At the PBEsol level, monoclinic niobia (Nb2O5) (C2/m) (+3% [001] uniaxial strain) shows an E_strain of 0.463 meV/atom and a uniaxial stress σ (positive in tension) of 0.283 GPa.
According to MACE-MPA-0 (machine-learned potential), trigonal ordered Mg0.5Zn0.5O (P3m1) (+4.5% [0001] uniaxial strain) has an E_strain of 10.04 meV/atom and a uniaxial stress σ (positive in tension) of 6.143 GPa.
According to r2SCAN, rhombohedral Al7P2As3Sb2 (R3m) ((10-10) in-plane biaxial strain of +3%) has an E_strain of 19.20 meV/atom and a half-trace of the in-plane stress tensor (compression negative) of 4.134 GPa.
At the MACE-MPA-0 (machine-learned potential) level, Mg3TaN3 (Cmcm) (-2% biaxial strain in the (100) plane) shows an E_strain of 3.655 meV/atom and a half-trace of the in-plane stress tensor (compression negative) of -2.305 GPa.